Simulation summary

We ran LC-ωPBE-D3(BJ)/SMD//B3LYP-D4 on TiO₂ etching by aqueous HF₂⁻ plus NH₄⁺ (cluster Ti(OH)₃-OTi(OH)₃, Ti-O bond broken) (3 additional explicit water molecules, 1 M pre-associated etchant, alternative to the lowest pathway found, incoming group binds to the metal first) (remark: this method missed its lab check; the metal has fewer neighbors than in many solids, so may react far more easily than its film; the metal may hold too few waters; ωB97M-V's barriers on metals are below measured ones; forms with a further bridge, which can be much lower, were left out) and found that its Gibbs energy barrier at 25 °C (largest rise from the reactants or any minimum reached first) is 55.5 kJ/mol. When aqueous F⁻ attack on cluster-modeled low-k organosilicate (Si(CH₃)(OH)₂-OSiH₃) with Si-O bond rupture (no explicit water beyond the model, etchant concentration 1 mol·L⁻¹, associative mechanism) is calculated with r2SCAN-D4/SMD//B3LYP-D4 (remark: this method missed its lab check; with so few waters the barrier may be far off), the Gibbs energy barrier at 25 °C (largest rise from the reactants or any minimum reached first) is 35.5 kJ/mol and the log10 of the Eyring rate per bond in s⁻¹ (25 °C, 1 mol/L of etchant) is 6.6. When the wet-etch step in which HF and H₃O⁺ cleave the Si-O bond of Si(CH₂OH)(OH)₂-OSiH₃, a cluster representing a low-κ film or a silane monolayer, in aqueous solution (3 additional explicit water molecules, 1 M preassociated etchant, associative pathway) is calculated with r2SCAN-D4/SMD//B3LYP-D4 (remark: this method missed its lab check), the Gibbs energy barrier at 25 °C (largest rise from the reactants or any minimum reached first) is 40.1 kJ/mol and the log10 of the Eyring rate per bond in s⁻¹ (25 °C, 1 mol/L of preassociated etchant) is 5.8. We ran PBE0-D3(BJ)/SMD//B3LYP-D4 on the aqueous cleavage of the Si-Si bond of SiH(OSiH3)2-SiH3 (a cluster model of silicon's native oxide) by HF2⁻ with NH4⁺ (microsolvated by 3 additional H2O, c(preassociated etchant) = 1 mol/L, competing associative path, not the lowest path found) (remark: this method missed its lab check) and found that its Gibbs energy barrier at 25 °C (largest rise from the reactants or any minimum reached first) is 79.9 kJ/mol. When Ge–Ge bond cleavage in Ge(GeH₃)₃-GeH₃ (Ge cluster model) by H2O, assisted by NH₃, in aqueous solution (adduct-free direct pathway, 1 M etchant, 3 added explicit waters) is calculated with r2SCAN-D4/SMD//B3LYP-D4 (remark: this method missed its lab check; ωB97M-V's barriers for Ge and SiGe are far above those from measured etch rates), the Gibbs energy barrier at 25 °C (largest rise from the reactants or any minimum reached first) is 128.0 kJ/mol and the log10 of the Eyring rate per bond in s⁻¹ (25 °C, 1 mol/L of etchant) is -9.6. When the aqueous cleavage of the Si-O bond of SiF3-OTi(OH)3 (a cluster model of a silicate of Ti) by OH⁻ (3 further explicit waters, etchant at 1 mol/L, associative path) is calculated with PBE0-D3(BJ)/SMD//B3LYP-D4 (remark: this method missed its lab check; the metal has fewer neighbors than in many solids, so may react far more easily than its film; the metal may hold too few waters; forms with a further bridge, which can be much lower, were left out), the Gibbs energy barrier at 25 °C (largest rise from the reactants or any minimum reached first) is 72.7 kJ/mol and the log10 of the Eyring rate per bond in s⁻¹ (25 °C, 1 mol/L of etchant) is 0.1. When the aqueous cleavage of the Si-N bond of Si(NH2)3-NH2 (a cluster model of silicon nitride) by H3PO4 (no further explicit waters, etchant at 1 mol/L, an alternative to the lowest path found, associative path) is calculated with ωB97M-V/C-PCM//B3LYP-D4 (remark: this method missed its lab check; ωB97M-V's Si-N barriers are far below those from measured etch rates), the Gibbs energy barrier at 25 °C (largest rise from the reactants or any minimum reached first) is 26.2 kJ/mol. We ran r2SCAN-D4/SMD//B3LYP-D4 on the cleavage of the Si–Cl bond in Si(SiH₃)₃–Cl (a cluster model of halogen-etched silicon) by HF in aqueous solution (microsolvated by 4 extra waters, 1 mol/L etchant, direct reaction without forming an adduct, not the most favorable path found) (remark: this method missed its lab check) and found that its Gibbs energy barrier at 25 °C (largest rise from the reactants or any minimum reached first) is 38.4 kJ/mol. When the SiF₃-Ge(SiH₃)₃ + H₂O₂ reaction in water (Si–Ge bond oxidation, cluster model of SiGe) (3 additional explicit water molecules, 1 M etchant, stepwise oxidation) is calculated with ωB97M-V/SMD//B3LYP-D4 (remark: this method missed its lab check; ωB97M-V's barriers for Ge and SiGe are far above those from measured etch rates), the Gibbs energy barrier at 25 °C (largest rise from the reactants or any minimum reached first) is 56.6 kJ/mol, the log10 of the Eyring rate per bond in s⁻¹ (25 °C, 1 mol/L of etchant) is 2.9 and the log10 of the second-order Eyring rate constant per bond in L mol⁻¹ s⁻¹ (25 °C, dilute limit) is 2.9. We ran PBE0-D3(BJ)/SMD//B3LYP-D4 on the aqueous cleavage of the Si-F bond of Si(OH)3-F by OH⁻ (no further explicit waters, etchant at 1 mol/L, associative path) (remark: this method missed its lab check; with so few waters the barrier may be far off) and found that its Gibbs energy barrier at 25 °C (largest rise from the reactants or any minimum reached first) is 59.1 kJ/mol and its log10 of the Eyring rate per bond in s⁻¹ (25 °C, 1 mol/L of etchant) is 2.4. When the aqueous cleavage of the Si-O bond of Si(CH3)2-O in the ring Si(CH3)2O(SiH2O) (a cluster model of a low-k organosilicate) by water (neat H₂O, associative path, 3 added explicit H₂O) is calculated with DLPNO-CCSD(T)/CBS//B3LYP-D4 plus ωB97M-V/SMD solvation (remark: this method missed its lab check), the Gibbs energy barrier at 25 °C (largest rise from the reactants or any minimum reached first) is 59.5 kJ/mol and the log10 of the Eyring rate per bond in s⁻¹ (25 °C, in pure water) is 2.4. We ran PBE0-D3(BJ)/SMD//B3LYP-D4 on the Hf-O bond-breaking reaction in wet etching of Hf silicate by aqueous HCl (cluster model Hf(OSiH₃)₂(OH)-OSiH₃) (with 3 extra waters treated explicitly, 1 mol L⁻¹ preassembled etchant, metal first coordinates the incoming group) (remark: this method missed its lab check; the metal has fewer neighbors than in many solids, so may react far more easily than its film; the metal may hold too few waters; ωB97M-V's barriers on metals are below measured ones; forms with a further bridge, which can be much lower, were left out) and found that its Gibbs energy barrier at 25 °C (largest rise from the reactants or any minimum reached first) is 74.5 kJ/mol and its log10 of the Eyring rate per bond in s⁻¹ (25 °C, 1 mol/L of preassociated etchant) is -0.3. When the aqueous cleavage of the Si-O bond of Si(OH)3-OSi(CH3)3 (a cluster model of a silylated oxide or low-k film) by HF with H3O⁺ (3 further explicit waters, etchant at 1 mol/L, its parts already together, an alternative to the lowest path found, associative path) is calculated with ωB97M-V/SMD//B3LYP-D4 (remark: this method missed its lab check), the Gibbs energy barrier at 25 °C (largest rise from the reactants or any minimum reached first) is 69.6 kJ/mol. When Si–Si scission by aqueous NH₄⁺/HF₂⁻ in Si(SiH₃)₂F-SiH₃ (Si cluster model) (3 additional explicit water molecules, 1 M preassociated etchant, associative pathway) is calculated with ωB97M-V/C-PCM//B3LYP-D4 (remark: this method missed its lab check), the Gibbs energy barrier at 25 °C (largest rise from the reactants or any minimum reached first) is 95.9 kJ/mol and the log10 of the Eyring rate per bond in s⁻¹ (25 °C, 1 mol/L of preassociated etchant) is -4.0. When the attack by the O atom of aqueous NH₂OH on MoO₃ (modeled by the MoO₂(OH)-OMoO₂OH cluster) with rupture of the Mo–O bond (3 added explicit waters, c(etchant) = 1 mol/L, via initial addition of the new group to the metal) is calculated with ωB97M-V/C-PCM//B3LYP-D4 (remark: this method missed its lab check; the metal has fewer neighbors than in many solids, so may react far more easily than its film; the metal may hold too few waters; ωB97M-V's barriers on metals are below measured ones; forms with a further bridge, which can be much lower, were left out), the Gibbs energy barrier at 25 °C (largest rise from the reactants or any minimum reached first) is 41.5 kJ/mol and the log10 of the Eyring rate per bond in s⁻¹ (25 °C, 1 mol/L of etchant) is 5.5. We ran PBE0-D3(BJ)/SMD//B3LYP-D4 on the aqueous cleavage of the Si-N bond of Si(OH)3-NH2 (a cluster model of silicon nitride) by water (helped by H3PO4) (3 further explicit waters, etchant at 1 mol/L, associative path) (remark: this method missed its lab check; another of the molecules may react from a side branch more easily; ωB97M-V's Si-N barriers are far below those from measured etch rates) and found that its Gibbs energy barrier at 25 °C (largest rise from the reactants or any minimum reached first) is 38.1 kJ/mol and its log10 of the Eyring rate per bond in s⁻¹ (25 °C, 1 mol/L of etchant) is 6.1. We ran PBE0-D3(BJ)/SMD//B3LYP-D4 on the Ge-O hydrolysis step in acidic wet etching of GeO₂ (modeled by the Ge(OGeH₃)₂(OH)-OGeH₃ cluster) with aqueous H₃O⁺ (extra explicit waters: 3, etchant: 1 M, mechanism: associative) (remark: this method missed its lab check; probably too high, as the hydronium must stay beside the bond) and found that its Gibbs energy barrier at 25 °C (largest rise from the reactants or any minimum reached first) is 46.0 kJ/mol and its log10 of the Eyring rate per bond in s⁻¹ (25 °C, 1 mol/L of etchant) is 4.7. When the aqueous cleavage of the Sn-O bond of Sn(OH)3-OSn(OH)3 (a cluster model of SnO2) by H2O2 (keeping its O-O bond) (3 further explicit waters, etchant at 1 mol/L, an alternative to the lowest path found, a path on which the metal first binds the new group) is calculated with LC-ωPBE-D3(BJ)/SMD//B3LYP-D4 (remark: this method missed its lab check; rough, as a constrained structure stands in for a saddle; the metal has fewer neighbors than in many solids, so may react far more easily than its film; the metal may hold too few waters; ωB97M-V's barriers on metals are below measured ones; forms with a further bridge, which can be much lower, were left out), the Gibbs energy barrier at 25 °C (largest rise from the reactants or any minimum reached first) is 45.6 kJ/mol. When the aqueous cleavage of the Si-H bond of Si(GeH3)3-H (a cluster model of SiGe) by F⁻ with NH4⁺ (3 further explicit waters, etchant at 1 mol/L, its parts already together, associative path) is calculated with ωB97M-V/C-PCM//B3LYP-D4 (remark: this method missed its lab check), the Gibbs energy barrier at 25 °C (largest rise from the reactants or any minimum reached first) is 107.9 kJ/mol and the log10 of the Eyring rate per bond in s⁻¹ (25 °C, 1 mol/L of preassociated etchant) is -6.1. When the cleavage of the Si–O bond by aqueous F⁻ in the Si(OSiH₃)(OH)₂-OSiH₃ cluster model of SiO₂ (extra explicit waters: 6, etchant: 1 M, mechanism: associative) is calculated with LC-ωPBE-D3(BJ)/SMD//B3LYP-D4 (remark: this method missed its lab check), the Gibbs energy barrier at 25 °C (largest rise from the reactants or any minimum reached first) is 68.0 kJ/mol and the log10 of the Eyring rate per bond in s⁻¹ (25 °C, 1 mol/L of etchant) is 0.9. We ran DLPNO-CCSD(T)/CBS//B3LYP-D4 plus ωB97M-V/SMD solvation on the oxidation of the Si–H bond in the silicon cluster model SiH(SiH₃)₂–H by aqueous H₂O₂ (explicit solvation by 4 further H2O, 1 mol/L etchant, a pathway other than the lowest identified, oxidation proceeding in one step) (remark: this method missed its lab check) and found that its Gibbs energy barrier at 25 °C (largest rise from the reactants or any minimum reached first) is 152.3 kJ/mol. We ran ωB97M-V/C-PCM//B3LYP-D4 on hydrolysis of SiH(OH)₂–GeH₃ (a cluster mimicking SiGe) at the Si–Ge bond promoted by H₃PO₄(aq) (plus 3 explicit H2O, etchant conc. 1 M, proceeding associatively on a path other than the lowest found) (remark: this method missed its lab check; ωB97M-V's barriers for Ge and SiGe are far above those from measured etch rates) and found that its Gibbs energy barrier at 25 °C (largest rise from the reactants or any minimum reached first) is 85.7 kJ/mol. We ran PBE0-D3(BJ)/SMD//B3LYP-D4 on hydrolysis of Si(CH₃)₃–NHSiH₃ (a cluster mimicking SiCN) at the Si–N bond promoted by NH₃(aq) (microsolvated by 3 extra waters, 1 mol/L etchant, direct reaction without forming an adduct, not the most favorable path found) (remark: this method missed its lab check; ωB97M-V's Si-N barriers are far below those from measured etch rates) and found that its Gibbs energy barrier at 25 °C (largest rise from the reactants or any minimum reached first) is 118.1 kJ/mol. We ran LC-ωPBE-D3(BJ)/SMD//B3LYP-D4 on H₂SO₄-promoted Si–N hydrolysis of the silicon nitride model cluster Si(NHSiH₃)₂F-NHSiH₃ in water (3 additional explicit water molecules, 1 M preassociated etchant, associative pathway) (remark: this method missed its lab check; another of the molecules may react from a side branch more easily; ωB97M-V's Si-N barriers are far below those from measured etch rates) and found that its Gibbs energy barrier at 25 °C (largest rise from the reactants or any minimum reached first, even off the path) is 35.9 kJ/mol and its log10 of the Eyring rate per bond in s⁻¹ (25 °C, 1 mol/L of preassociated etchant) is 6.5.